Calculated properties

BiBO$_3$ [No. 14], Sn atom occupying a Bi lattice site (Sn$_{Bi}$)
functional: r2SCAN with HSE06 band edges
300 K emission peak width (FWHM) for capture of a CBM electron by the 0 charge state: 0.72 eV

Al2Ge2O7 [C2/c], Ga on Ge's site
functional: r2SCAN with HSE06 band edges
300 K emission peak width (FWHM) for capture of a CBM electron by the 0 charge state: 0.74 eV

Sr$_6$SeS$_5$ [No. 12], Li atom occupying a Sr lattice site (Li$_{Sr}$), site 8j at 0.25 0.33 0.75
functional: r2SCAN+rVV10 with HSE06 band edges
300 K emission peak width (FWHM) for capture of a CBM electron by the 0 charge state: 0.40 eV

Ag$_3$NbSe$_2$S$_2$ [No. 35], F atom occupying a Se lattice site (F$_{Se}$)
functional: r2SCAN+rVV10 with HSE06 band edges
photoluminescence linewidth at room temperature for recombination of a valence-band hole with the defect in charge state 0: 0.37 eV

Ga$_2$SbSe$_4$ [No. 126], I atom occupying a Se lattice site (I$_{Se}$)
functional: r2SCAN+rVV10 with HSE06 band edges
photoluminescence linewidth at room temperature for recombination of a valence-band hole with the defect in charge state -3: 0.25 eV

MgSiAsP [No. 9], P monovacancy (V$_{P}$)
functional: r2SCAN with HSE06 band edges
remark: further charges may be stable
photoluminescence linewidth at room temperature for recombination of a valence-band hole with the defect in charge state 0: 0.28 eV

Cd$_3$SeS$_2$ [No. 43], antisite S on the Cd sublattice (S$_{Cd}$), site 16b at 0.01 0.08 0.5
functional: r2SCAN+rVV10 with HSE06 band edges
300 K emission peak width (FWHM) for capture of a CBM electron by the +1 charge state: 0.45 eV

YAG (Y3Al5O12) [Ia-3d], Ru on Y's site
functional: r2SCAN with HSE06 band edges
300 K emission peak width (FWHM) for capture of a CBM electron by the +1 charge state: 0.72 eV

rutile (TiO$_2$), In atom occupying a Ti lattice site (In$_{Ti}$)
functional: DD-RSH-CAM
remark: further charges may be stable
300 K emission peak width (FWHM) for capture of a CBM electron by the 0 charge state: 0.78 eV

ilmenite-type ZnGeO$_3$ [No. 148], N atom occupying an O lattice site (N$_{O}$)
functional: r2SCAN with HSE06 band edges
photoluminescence linewidth at room temperature for recombination of a valence-band hole with the defect in charge state -1: 0.60 eV

rutile SnO2 [P42/mnm], interstitial Cu
functional: hybrid DFT (HSE06)
photoluminescence linewidth at room temperature for recombination of a valence-band hole with the defect in charge state +1: 0.66 eV

SrGeO3 [P-1], F on O's site, site 2i at 0.04 0.41 0.4
functional: r2SCAN with HSE06 band edges
photoluminescence linewidth at room temperature for recombination of a valence-band hole with the defect in charge state -1: 0.77 eV

Li6NBr3 [Ibca], Br on N's site, site 8a at 0 0 0
functional: r2SCAN with HSE06 band edges
remark: further charges may be stable
photoluminescence linewidth at room temperature for recombination of a valence-band hole with the defect in charge state +1: 0.71 eV

SnTe$_3$O$_8$ [No. 206], antisite Te on the Sn sublattice (Te$_{Sn}$)
functional: r2SCAN with HSE06 band edges
remark: further charges may be stable
300 K emission peak width (FWHM) for capture of a CBM electron by the +1 charge state: 0.68 eV

HfZrO4 [P21], B on Zr's site
functional: r2SCAN with HSE06 band edges
300 K emission peak width (FWHM) for capture of a CBM electron by the 0 charge state: 0.73 eV

SrZnO$_2$ [No. 62], O monovacancy (V$_{O}$), site 4c at 0.05 0.25 0.74
functional: DD-RSH-CAM
remark: further charges may be stable
photoluminescence linewidth at room temperature for recombination of a valence-band hole with the defect in charge state +1: 0.65 eV

AlVO$_4$ [No. 12], Al monovacancy (v$_{Al}$)
functional: r2SCAN with HSE06 band edges
remark: further charges may be stable
300 K emission peak width (FWHM) for capture of a CBM electron by the +1 charge state: 0.57 eV

Ba$_2$ScO$_3$F [No. 107], antisite O on the F sublattice (O$_{F}$)
functional: r2SCAN with HSE06 band edges
remark: further charges may be stable
300 K emission peak width (FWHM) for capture of a CBM electron by the 0 charge state: 0.59 eV

BaAl(BO$_3$)F$_2$ [No. 190], F monovacancy (V$_{F}$)
functional: r2SCAN with HSE06 band edges
remark: further charges may be stable
photoluminescence linewidth at room temperature for recombination of a valence-band hole with the defect in charge state 0: 0.88 eV

zinc-blende MgSe, H interstitial (H$_{i}$)
functional: r2SCAN+rVV10 with HSE06 band edges
300 K emission peak width (FWHM) for capture of a CBM electron by the 0 charge state: 0.57 eV

BaCaMgSbP [No. 36], Ni atom occupying a Mg lattice site (Ni$_{Mg}$)
functional: r2SCAN+rVV10 with HSE06 band edges
photoluminescence linewidth at room temperature for recombination of a valence-band hole with the defect in charge state -1: 0.23 eV

BiPO$_4$ [No. 11], N atom occupying an O lattice site (N$_{O}$), site 2e at 0.76 0.25 0.32
functional: r2SCAN with HSE06 band edges
300 K emission peak width (FWHM) for capture of a CBM electron by the 0 charge state: 0.76 eV

Ba$_2$YTaO$_6$ [No. 225], antisite Ta on the Y sublattice (Ta$_{Y}$)
functional: r2SCAN with HSE06 band edges
remark: The perfect crystal gains by a distortion that a defect or a carrier set off in another calculation, so it is probably unstable at 0 K, and these numbers are for the undistorted form
photoluminescence linewidth at room temperature for recombination of a valence-band hole with the defect in charge state +1: 0.72 eV

Ba$_2$Ti$_4$O$_9$F$_2$ [No. 12], antisite F on the O sublattice (F$_{O}$), site 4i at 0.12 0 0.35
functional: r2SCAN with HSE06 band edges
remark: further charges may be stable
photoluminescence linewidth at room temperature for recombination of a valence-band hole with the defect in charge state 0: 0.65 eV